Calculated properties

## BiSbSeTe2 (P-1, no. 2), neutral antisite selenium on the bismuth sublattice, pure-element reservoirs, 30-atom supercell
MACE-MPA-0+D3(BJ) (machine-learned potential) results
energy of formation: 1.29 eV

## gallium aluminum phosphide GaAlP2 (P3m1, no. 156), neutral hydrogen in an interstitial position, pure-element reservoirs, 36-atom supercell
PBEsol results
energy of formation: 1.86 eV